compound; case; functional; remark; transition-state destabilisation relative to the clean surface, both energies referenced to the gas (positive = less stable) [eV]
the reaction CO* → C* + O* on Al-terminated θ-CuAl2(001) precovered with 10.9 O per nm²; 1.46 nm² cell; optB88-vdW//rev-vdW-DF2; "the same calculation in rev-vdW-DF2 missed its lab check on clean surfaces' barriers; the layer has a lower arrangement that the search missed; the saddle has no imaginary mode on a rigid slab; the surface itself rearranges; the layer rearranges into a higher form than its reference, and a lower one may exist; may include a further rebuilding of the surface; the saddle is mainly another motion than the bond's breaking"; -0.06
reaction Mo(C6H6)(CO)3* → Mo(cyclo[CCHCHCHCHCH])(CO)3* + H* on Mo(110) precovered with 11.4 O per nm²; A = 1.75 nm²; optB88-vdW//rev-vdW-DF2; "the same calculation in rev-vdW-DF2 missed its lab check on clean surfaces' barriers; the layer has a lower arrangement that the search missed; the layer rearranges into a higher form than its reference, and a lower one may exist; the clean surface's cell may differ in width; it binds differently on the clean surface"; 3.98
reaction NH3* → NH2* + H* on Ru(0001) precovered with 1.3 dmpd per nm²; 1.59 nm² cell, dmpd: 2,4-dimethylpentadienyl; optB88-vdW//rev-vdW-DF2; "the same calculation in rev-vdW-DF2 missed its lab check on clean surfaces' barriers; the clean surface's cell may differ in width"; 0.18
H2* → 2 H* on CH-precovered Ir(111) (7.8 CH/nm²); A = 1.03 nm²; rev-vdW-DF2; "this method missed its lab check on clean surfaces' barriers; a stray imaginary mode, so a lower structure may lie near; the saddle is mainly another motion than the bond's breaking; the clean surface's value is doubtful"; 0.15
dissociation of adsorbed RhCl into adsorbed Rh and Cl on Rh(211) with 23.4 preadsorbed Si atoms per nm²; A = 1.07 nm²; r2SCAN+rVV10//rev-vdW-DF2; "the same calculation in rev-vdW-DF2 missed its lab check on clean surfaces' barriers; the layer has a lower arrangement that the search missed; the surface itself rearranges; the layer rearranges into a lower form than its reference; only an estimate, as no saddle converged; the slab's lower magnetic state isn't used; a reactant or product has no intact minimum; the top lies below the separated reactants or products"; -2.02
the reaction SiH3Cl* → SiH2Cl* + H* on Ni/Si-terminated NiSi(111) precovered with 2.6 Si per nm²; 1.16 nm² cell; rev-vdW-DF2; "this method missed its lab check on clean surfaces' barriers; the clean surface's value is doubtful; it binds differently on the clean surface"; 0.13
AlH(CH3)2(ad) → Al(CH3)2(ad) + H(ad) on Al/Ni-terminated NiAl(110) precovered with CO at 8.5 × 10¹⁴ cm⁻²; A = 0.94 nm²; r2SCAN+rVV10//rev-vdW-DF2; "the same calculation in rev-vdW-DF2 missed its lab check on clean surfaces' barriers; it binds differently on the clean surface"; 1.24
H2* dissociation to 2 H* on Si-terminated tetragonal MoSi2(112) in the presence of preadsorbed hydrogen (9.7 atoms/nm²); A = 1.24 nm²; rev-vdW-DF2; "this method missed its lab check on clean surfaces' barriers; the barrier may be too high, as the path starts above the reactants' lowest state; the surface itself rearranges; the layer rearranges into a higher form than its reference, and a lower one may exist; DFT didn't follow the whole path; it binds differently on the clean surface"; 0.63